Simulation summary

| Compound | Space group | Case | experiment | Functional | Calculated energy band gap [eV] |
|---|---|---|---|---|---|
| 2H-molybdenum ditelluride | P6₃/mmc, #194 | -2% (0001) biaxial strain | unstrained MoTe2 (2H, P63/mmc): band gap = 1.0 eV (indirect, bulk) | DD-PBE0 | 0.99 |
| Hg6S2Te3Se | Cm | on the lattice of Cd6S2Te3Se | - | EV93 | 0.00 |
| PtSi2 | Fm-3m | - | - | HSE12+SOC | 0.00 |
| Mg₄Zn₃HgAs₄ | P1, #1 | - | - | hybrid DFT (HSE06) | 0.43 |
| AlB2-type titanium diboride | - | uniaxially strained by -0.75% along [11-20] | unstrained TiB2 (P6/mmm): band gap = 0 eV (a metal, no gap) | WC | 0.00 |
| TiAu₅ | Cmmm, #65 | under 10 GPa pressure | - | DFT (LDA) | 0.00 |
| Si2Sb2TeSe5 | P1 | at 1 GPa | - | M06-SX | 1.16 |
| TaRuBi | F-43m, #216 | - | - | DFT (LDA) | 0.62 |